Mg2ScNbO6 [R3], Hf substituting for Nb, 1 in 4; DFT-r2SCAN; M_tot per cell: 1 Bohr magnetons; highest spin moment of any atom: 0.174 Bohr magnetons
tetragonal PtNi2Ga [I-4m2, tetragonal]; DFT-r2SCAN; lattice parameter a: 3.751 Å; lattice constant c: 7.082 Å